First-principles data

DFT (r2SCAN) gives Fe4IrGa (P4/mmm) a ratio of absorption cross-section to particle volume for a small sphere suspended in water at wavelengths of 400 to 700 nm of 13 μm²/μm³ and a ratio of absorption cross-section to particle volume for a small sphere suspended in water at wavelengths of 700 to 1350 nm of 4.7 μm²/μm³.
DFT (r2SCAN) gives InY$_{2}$N (Cmcm) a CIELAB lightness of 73, an a* of -1, a CIELAB yellow-blue coordinate b* of 0.00 and a C* of 1.
DFT (r2SCAN) predicts that TiZr$_{3}$Pb$_{4}$O$_{12}$ (Cm) has a density of states effective mass for electrons of 0.88 m_0, an effective density of states at the conduction band edge at room temperature of 2.1e+19 per cm³, an energy difference between the first and second conduction bands of 0.06 eV, a hole effective mass m$_{h}$* of 0.92 m_0, a hole DOS effective mass of 1.5 m_0 and a hole effective density of states (Nv) at room temperature of 4.7e+19 per cm³.
r2SCAN+rVV10 gives TaSnTe$_{2}$ (P-6m2) a calculated energy gap including spin-orbit interaction of 0.00 eV.
DFT (r2SCAN) gives Cd$_{2}$CP$_{2}$O$_{6}$Cl$_{2}$·5H$_{2}$O (P-1) a r2SCAN-calculated gap in the absence of spin-orbit effects of 4.54 eV.
DFT (r2SCAN) gives Sn$_{6}$IrSr$_{2}$ (Amm2) a spectral extent of optical hyperbolicity of 0.00 eV and an average interband dielectric loss factor ε″ over the 800–2500 nm band of 30.
DFT (r2SCAN) gives CuZr$_{6}$Se$_{2}$ (P-62m) an unscreened Drude ħω_p of 2.28 eV, a minimum unscreened plasma energy over polarizations of 1.52 eV, a lowest plasmon excitation energy of 18.38 eV, a solar energy absorption of an opaque layer of 42 %, a visible light transmittance of a 10 nm film of 21 % and a spectral extent of optical hyperbolicity of 0.00 eV.
r2SCAN+rVV10 shifted to the HSE06 gap gives C$_{5}$H$_{5}$AgO$_{4}$ (C2/c) a n$_{∞}$ of 1.68, an electronic contribution to the dielectric constant of 2.81, an index of refraction at 589 nm of 1.70, a birefringence in the long-wavelength limit of 0.122, a double refraction for 589 nm light of 0.132 and an Abbe number of 44.